DFT results

crystal  space group  method  magnetic moment [μB per atom]
InNaPd2  I4/mmm, tetragonal  DFT (LDA)  0.00